First-principles data

When NiAsO3 (#162) (element: Li) is calculated with r2SCAN+U, the average binding energy Eb of Li inserted into the lattice voids is 2.66 eV, the average lithium insertion voltage is 2.66 V, the volume expansion upon Li insertion is 18.1 % and the energy above the convex hull of competing phases when fully loaded with lithium is 100 meV/atom. When TiGeO4 (Cmmm) (element: Li) is calculated with HSE06 hybrid DFT, the average binding energy Eb of Li inserted into the lattice voids is 1.77 eV, the average lithium insertion voltage is 1.77 V, the volume expansion upon Li insertion is 77.7 %, the energy above the convex hull of competing phases when fully loaded with lithium is 135 meV/atom and the calculated band gap after filling with lithium is 3.31 eV. We ran r2SCAN+D4 on monoclinic TaTe2 (#12) (element: Li) and found that its average binding energy Eb of Li inserted into the lattice voids is 1.38 eV, its average lithium insertion voltage is 1.38 V, its volume expansion upon Li insertion is 12.0 %, its number of Li atoms inserted per formula unit is 0.67 and its energy above the convex hull of competing phases when fully loaded with lithium is 32 meV/atom. When TiV2O4 (P-1) (element: Li) is calculated with r2SCAN+U, the average binding energy Eb of Li inserted into the lattice voids is 1.72 eV, the average lithium insertion voltage is 1.72 V, the volume expansion upon Li insertion is 2.2 % and the energy above the convex hull of competing phases when fully loaded with lithium is 11 meV/atom.